| Crystal | Space group | Case | Functional | Remark | Result |
|---|---|---|---|---|---|
| wurtzite GaN | P63mc | W on Ga's site, net spin 0 μB at charge +3 and 1 μB at charge +2 | DD-r2SCAN | such barriers missed their lab check, and real ones can be far lower | Marcus activation energy for electron capture by the defect in charge state +3 0.71 eV; classical hole trapping barrier from configuration-coordinate potential energy curves, defect charge +2 before capture 0.36 eV; Marcus barrier for hole capture in charge state +2 0.35 eV |
| gas-phase reaction PMe2(NHMe) → PMe2 + NHMe | - | - | PBE0-D3(BJ) | not checked against measurements | bond strength as the dissociation enthalpy at T = 298 K 301.7 kJ mol⁻¹; ΔS of reaction at T = 298 K and p = 1 bar 179 J/(mol K) |
| corundum (Al₂O₃) | - | Hᵢ diffusion, path: the lowest for long-range travel, charge +1 | HSE06 hybrid DFT | not checked against measurements | diffusion energy barrier 0.87 eV; pressure derivative of the migration barrier, dE_m/dP 0.5 Å^3; slope of migration energy vs. tensile biaxial strain in the (001) plane 9 meV/%; smallest signed change in migration barrier per unit tensile strain over all orientations, uniaxial stress along [100] -18 meV/%; (∂Em/∂ε)_max over orientations, uniaxial stress along [100], tension positive 46 meV/% |
| pre-reaction complex of the gas-phase ligand exchange WCl₆ + AlH₃ → WHCl₅ + AlH₂Cl | - | singlet spin state | ωB97X-D3(BJ) | - | W-Cl bond length (bond that breaks during the reaction) 2.40 Å; Mayer bond index of the W-Cl bond that the reaction cleaves 0.80; Al-H bond length (bond that breaks during the reaction) 1.60 Å; Mayer bond index of the Al-H bond that the reaction cleaves 0.94; W–H separation for the bond created by the reaction 3.87 Å; MBO of the W–H bond that forms in the reaction 0.00 |
| InGaZnO₄ (amorphous, low density, 5.53 g/cm³) | - | O atom (bonded to 2 Ga and 1 Zn; to 1 In, 2 Ga and 1 Zn without the defect; 2.00 Å from the defect) at interstitial H (charge +1; as a hydroxyl; nearest metals In at 2.6 Å, In at 2.6 Å, In at 2.7 Å, Ga at 2.8 Å and Ga at 2.8 Å) | HSE06 on r2SCAN geometries | such values missed their lab check; a learned potential made the glass; includes a lasting rearrangement of the glass | electric quadrupole coupling constant C_Q of the O-17 nucleus 4.16 MHz |
| Al₂O₃ on (0001) 4H-SiC | - | Al atom (bonded to 3 O at 1.80 to 1.88 Å and 1 C at 1.99 Å; 3.1 Å from the defect's centre; 0.9 Å into the amorphous Al2O3 from the interface at the C face (000-1) of 4H-SiC) at a C dangling bond (backed by three Si) (charge 0; spin moment 1 μB; 1.1 Å into the 4H-SiC from the interface at the C face (000-1) of 4H-SiC) in a stack | HSE06 hybrid DFT | one small model of the interface | q_Al (IAO, ground state) 1.19 e |
| single gas-phase pair of neutral Ir and Hg atoms | - | most stable electronic state found, E = 0 for the dissociated atoms | scalar-relativistic LDA | not checked against measurements; lacks spin-orbit coupling, which matters here | interaction energy at a separation of 2 Å 2.029 eV; interaction energy at a separation of 2.2 Å -0.367 eV; interaction energy at a separation of 2.4 Å -1.074 eV; interaction energy at a separation of 2.6 Å -1.232 eV |
| amorphous In-Zn oxide (In:Zn = 1:3) | - | In atom (bonded to 5 O at 2.01 to 2.27 Å), defect-free, quenched sample 1 | HSE06 on r2SCAN geometries | such values missed their lab check, which had only other elements; a learned potential made the glass | nuclear quadrupole interaction constant C_Q(¹¹⁵In) -270 MHz |